DFT results

HSE06 run on indium bismuth selenide (In₃BiSe) (P2₁/m) (remark: doubtful: it includes the strain energy of another functional's geometry) finished: formation enthalpy = -0.18 eV atom⁻¹
LDA run on vanadium telluride (V₉Te₈) (P1), niobium dopant on a vanadium site (site 1 of 9), substitution level 1/18 (remark: doubtful: it includes the strain energy of another functional's geometry) finished: energy of substitution = -0.13 eV
vdW-DF-C09 run on IrLaOSb (P4/nmm), (100) slab, film 8.4 angstroms in thickness finished: electronic density of states near the Fermi level (within about 0.2 eV) = 0.240 states/eV per atom
MS0 run on GeIn₂STe₂ (I4mm), (110) slab, film 11.8 angstroms in thickness (remark: doubtful: it includes the strain energy of another functional's geometry) finished: specific surface energy = 0.13 J m⁻²
r2SCAN run on Zr2CrZn (P4/mmm) finished: lattice constant a = 3.297 Å, length of lattice vector c = 6.521 Å
PBEsol run on Ru5Co7 (P-6m2) (remark: doubtful) finished: electronic density of states near the Fermi level (within about 0.4 eV) = 1.066 states/eV per atom, spin polarization near the Fermi level = -16.48 %, G_VRH = 142.5 GPa, Young's modulus (Voigt–Reuss–Hill average) = 363.2 GPa, elastic constant C11 = 480.6 GPa, elastic constant C12 = 186.5 GPa
r2SCAN run on chalcopyrite silver aluminium sulfide (I-42d), rhenium dopant on a silver site, substitution level 1/8 finished: calculated maximum bandgap in the neighbourhood of the Fermi energy = 1.155 eV, calculated energy separation between the highest filled and lowest empty states = 0.591 eV [expt.: undoped AgAlS2 (chalcopyrite, I-42d): band gap = 3.13 eV]
r2SCAN run on scandium niobium oxide (Sc₃NbO) (R-3m), tantalum dopant on a niobium site, substitution level 1/7 finished: electronic density of states near the Fermi level (within about 0.4 eV) = 1.054 states/eV per atom
vdW-DF3-opt2 run on strontium magnesium copper arsenide (Sr₃Mg₂Cu₂As₄) (P-3m1), indium dopant on a magnesium site, substitution level 1/8 (remark: doubtful: it includes the strain energy of another functional's geometry) finished: energy of substitution = 1.72 eV
HSE06 run on strontium tantalum oxide (Sr₅Ta₄O₁₅) (P-3m1) finished: cell volume per atom = 13.4 Å³/atom
r2SCAN run on Ta-W-Mo-Co compound TaWMo₂Co₁₂ (P-6m2), vanadium dopant on a molybdenum site, substitution level 1/6 (remark: doubtful) finished: energy of substitution = -0.65 eV
PET-MAD-S 1.6 (machine-learned potential) run on C₃Hf₈N₃ (P-1), neutral hafnium vacancy (site 2 of 5), 28-atom supercell, referenced to the pure elements finished: ΔEf = 3.89 eV
PBEsol run on Pt-Ag compound Pt₄Ag, film, in (101) orientation,, ~10 Å thick ({531} of the parent cubic lattice), outermost Pt replaced by Pd finished: electronic density of states near the Fermi level (within about 0.2 eV) = 1.472 states/eV per atom
r2SCAN+D3(BJ) run on Li3CuCl4 (R3m), (11-20) surface, 9.5 Å film finished: IP = 5.16 eV
HSE06 run on As₃GaIn₅P₃ (Cm), neutral indium vacancy (site 5 of 5), supercell of 36 atoms finished: calculated maximum bandgap in the neighbourhood of the Fermi energy = 0.791 eV, calculated energy separation between the highest filled and lowest empty states = 0.000 eV
TASK run on IrPSb (P2₁/c), (001) slab, film 8.6 angstroms in thickness finished: workfunction = 4.55 eV
vdW-DF2 run on iron nickel germanide (FeNi₆Ge) (P4/mmm), neutral nickel vacancy (next to 2 Fe, 2 Ge and 8 Ni), supercell of 32 atoms finished: electronic density of states near the Fermi level (within about 0.4 eV) = 0.878 states/eV per atom, spin polarization near the Fermi level = -31.24 %, net spin magnetisation per cell = 19.51 μ_B, maximum local spin moment = 2.782 μ_B
optB86b-vdW run on barium gold phosphide (Ba₂AuP) (Fm-3m) finished: calculated band gap = 0.64 eV
HSE06 run on Br₂Hf₁₅Te₁₀ (Cm), middle dopant pair (remark: doubtful: it includes the strain energy of another functional's geometry) finished: pairwise interaction energy ΔE_int (positive = repulsive) = 0.007 eV
HSE06 run on thallium indium bromide (Tl₄InBr₅) (I4/m), (100) slab, film 20.7 angstroms in thickness finished: avg. NN distance rNN = 3.209 Å, height difference between the highest and lowest nuclei in the film = 19.96 Å, closest atom–atom distance = 3.052 Å
r2SCAN run on In2Ga6As3Sb5 (Fmm2), neutral Sb interstitial, 32-atom cell finished: largest atomic shift in the host crystal = 1.552 Å
r2SCAN+D3(BJ) run on Zr2Ti2Se5S3 (Cm) finished: cell volume per atom = 22.7 Å³/atom
r2SCAN run on yttrium rhodium silicide (Y₃RhSi₃) (P-1), neutral yttrium self-interstitial, supercell of 28 atoms (remark: doubtful: the result may have an error that comes from the set-up or the analysis) finished: largest atomic shift in the host crystal = 2.491 Å
HSE06 run on La3Pd2CuAl3 (P-62m), (10-10) surface, 12.5 Å film finished: workfunction = 2.41 eV